DFT results

non-spin-polarized r2SCAN+rVV10//rev-vdW-DF2 run on reaction W(CH3)2* + H* → W(CH3)* + CH4* on tetragonal WSi2(112) (remark: the same calculation in rev-vdW-DF2 missed its lab check; these minima needn't be the lowest) finished: E_TS − E_min, with min the local minimum just before the transition state = 0.113 eV, transition-state energy relative to the local minimum just after it on the reaction path = 0.906 eV
one-shot HSE06 on r2SCAN+rVV10 orbitals and geometries run on a free-standing (010) film of 6 cation layers cut from monoclinic (P21/c) Hf0.5Zr0.5O2, Hf and Zr in alternate planes, with 1 HCl taken up on each face per 27 Å² cell (remark: not checked against measurements; sensitive to the arrangement of H; the k-mesh can miss a band edge) finished: ionisation potential referenced to the higher of the two faces' vacuum levels = 8.69 eV, ionization energy (IE) on the side with the lower vacuum energy = 8.65 eV, electron affinity χ on the side with the higher vacuum level = 3.52 eV, electron affinity (EA) on the lower-vacuum-level side = 3.48 eV, calculated bandgap energy (counting any surface states) = 5.17 eV
ωB97M-V//ωB97X-D3(BJ) run on gas-phase dissociative ionization e⁻ + ZrMeCl2 → ZrCl2 + CH3⁺ + 2 e⁻ (remark: not checked against measurements) finished: thermochemical onset at 0 K = 12.91 eV
DFT-PBEsol run on Zr-Al compound ZrAl (Cmcm), V_Zr-V_Al divacancy (remark: not checked against measurements) finished: association energy (isolated defects minus complex) for Al vacancy and Zr vacancy = 0.69 eV
ωB97M-V//ωB97X-D3(BJ) run on the gas-phase dissociative electron attachment e⁻ + YCl2(NEtMe) → YCl(NEtMe) + Cl⁻ (remark: not checked against measurements) finished: thermochemical onset at 0 K = 1.84 eV
r2SCAN with semicore states run on a-InGaO (In:Ga = 3:1), O atom (bonded to 2 In and 1 Ga at 1.85 to 2.21 Å), quenched structure 4, no defects (remark: such values missed their lab check; a learned potential made the glass) finished: ¹⁷O C_Q = 4.89 MHz
PBEsol on HSE06 geometries run on diamond cubic Si (Fd-3m), Al on Si's site next to interstitial Ni, charge 0, spin 1/2, about Cs symmetry, nucleus: Ni with 5 Si at 2.31 to 2.38 Å and 1 Al at 2.36 Å, part of the defect and with the most spin (remark: transition-metal guests' couplings missed their lab check; the orbital term is left out, and may be large) finished: ⁶¹Ni anisotropic hyperfine coupling (A_∥ − A_iso)/2 = 15.5 MHz
ωB97X-D3(BJ) run on gaseous CClI2⁻, singlet, anion of: chlorodiiodomethyl radical finished: mode 1 harmonic frequency (6 modes sorted low to high) = 106 1/cm, mode 2 harmonic frequency (6 modes sorted low to high) = 156 1/cm, mode 3 harmonic frequency (6 modes sorted low to high) = 211 1/cm, mode 4 harmonic frequency (6 modes sorted low to high) = 438 1/cm, mode 5 harmonic frequency (6 modes sorted low to high) = 499 1/cm, mode 6 harmonic frequency (6 modes sorted low to high) = 590 1/cm
LC-ωPBE-D3(BJ)/SMD//B3LYP-D4 run on oxidation by aqueous H2O2 of the Si-Si bond at a (100)-like Si(OH)2-Si edge site of the H-terminated Si10 cage model of silicon, extra explicit H2O: 3, etchant: 1 mol/L, reaction type: multistep oxidation (remark: this method missed its lab check) finished: ΔG‡(25 °C, largest rise from reactants or any earlier minimum) = 98.5 kJ/mol, decadic logarithm of the Eyring–Polanyi rate per bond in s⁻¹ at 25 °C with etchant at 1 mol dm⁻³ = -4.5
LAK on r2SCAN geometries run on amorphous InGaZnO4 (cooled at 3 K/ps), O atom (bonded to 3 Ga at 1.83 to 1.96 Å), defect-free, quenched sample 7 (remark: such values missed their lab check; a learned potential made the glass; the sign means little, as η is near 1) finished: ¹⁷O C_Q = -2.72 MHz
ωB97M-V//r2SCAN+rVV10 run on amorphous SiO2 with 4.1 OH/nm², reaction O-H* + Ru(tmm)(CO)3 → O-Ru(CO)3(tmm·H)* (Ru(tmm)(CO)3 = tricarbonyl(trimethylenemethane)ruthenium) at a full inhibitor layer of trimethoxy(phenyl)silane (bound by SiPh(OMe)3 + H* → SiC8H11O2* + CH4O; 2.1 per nm²), in-plane cell area 1.45 nm² (remark: not checked against measurements; one patch of a glass that a learned potential made; the slab has a lower form) finished: TS energy relative to separated reactants = 0.83 eV, activation barrier relative to the adsorbed state = 1.57 eV, transition-state destabilization by the inhibitor (positive if raised), inhibited minus uninhibited surface at their respective best sites = 0.70 eV, reaction energy with the products still adsorbed, referenced to the separated reactants = -0.20 eV
PBEsol on r2SCAN+rVV10 geometries run on 180° domain wall on (010) in ferroelectric orthorhombic Pca2_1 ZrO2 with Y substituted for Zr at the wall, locally Pbca boundary, tetragonal motif reversed, polar layers not offset, defect with charge -1 at (0, 0, 0) in the paraelectric parent cell, 54 Å² of boundary per defect, boundary motion via O ions crossing the metal-atom plane (remark: not checked against measurements) finished: clean-wall barrier for an equal wall area = 0.650 eV
transition-state theory on rev-vdW-DF2//r2SCAN+rVV10 run on clean Ru(0001) surface, dicarbonyl(cyclopentadienyl)(ethyl)ruthenium adsorbed on a full inhibitor layer of acetylacetone (enol) (bound by Hacac → C5H7O2* + ½ H2; 2.5 per nm²), in-plane cell area 1.57 nm² (remark: not checked against measurements; with estimated vibrations) finished: Arrhenius activation energy for molecular desorption (250 °C) = 0.58 eV, decadic logarithm of the molecular desorption rate constant in s⁻¹ at 150 °C = 11.0, decadic logarithm of the molecular desorption rate constant in s⁻¹ at 250 °C = 12.4
DFT-r2SCAN run on wz-Al0.67Sc0.33N:Ca,Si with 4.17% Ca and 4.17% Si as percentages of all cation sites, cell relaxed to zero stress, single Al28Sc16Si2Ca2N48 SQS, all units switched together via the layered hexagonal phase (remark: the same calculation in r2SCAN+rVV10 missed its lab check; real films switch at far lower fields) finished: forward-switching intrinsic E_c, from the steepest gradient of the energy–polarization path = 14.7 MV/cm, theoretical intrinsic coercivity from the steepest slope of the polarization-reversal path, backward = 14.5 MV/cm
PBE0-D3(BJ)//ωB97X-D3(BJ) run on the gas-phase dissociation GaF2(NH2) → GaF(NH2) + F (remark: not checked against measurements) finished: bond dissociation energy (BDE) at 0 K = 5.24 eV
HSE06-D3(BJ)//r2SCAN+rVV10 run on wurtzite CoO(0001) with 5.7 bridging OH per nm² (a model of cobalt's native oxide), H2 adsorbed on a full inhibitor layer of acetic acid (bound by AcOH + OH* → C2H3O2* + H2O; 5.7 per nm²), 1.40 nm² cell (remark: r2SCAN+rVV10 missed its lab check on layers' densities and losses) finished: non-dissociative adsorption energy (negative if bound) = -0.10 eV